Computed values

compound  symmetry  case  functional  remark  result
GaInO₄Zn  R3m  point defect Li_In, ordered structure, -2 charge state, defect concentration 1×10²⁰ cm⁻³, electron-phonon scattering neglected  r²SCAN + T-matrix and Boltzmann transport  this method missed its lab check on dopants that give free carriers; the defect's scattering is probably a little low; the real, disordered material conducts heat much less well; rough, as an atom is too loosely held to be harmonic  mean phonon-defect scattering rate from the force-constant change alone (0.5 THz) 0.075 ns⁻¹; mean phonon-defect scattering rate from the force-constant change alone (1 THz) 1.3 ns⁻¹; mean phonon-defect scattering rate from the force-constant change alone (1.5 THz) 48 ns⁻¹; mean phonon-defect scattering rate from the force-constant change alone (2 THz) 24 ns⁻¹; mean phonon-defect scattering rate from the force-constant change alone (3 THz) 66 ns⁻¹; mean phonon-defect scattering rate from the force-constant change alone (4 THz) 84 ns⁻¹
the gas-phase reaction SnCl3(NHEt) → SnHCl3 + HN=CHMe  -  -  r²SCAN-D4//PBE0-D3(BJ)  not checked against measurements  reaction enthalpy at 298 K 98.4 kJ/mol
Ir (fcc) sigma-7 (321)[-111] symmetric tilt grain boundary with Ti solute  -  solute swapped for an Ir atom 2.5 Å from the plane of the boundary, one per 0.83 nm² of boundary area  DFT (r2SCAN)  this method missed its lab check  segregation energy from a substitutional site in bulk Ir (negative if bound) 0.27 eV
the gas-phase dissociative ionization e⁻ + SiMe3(NHSiMe3) → SiMe3 + NHSiMe3⁺ (rearranged) + 2 e⁻  -  -  r²SCAN-D4//ωB97X-D3(BJ)  not checked against measurements  thermochemical threshold energy at 0 K 10.40 eV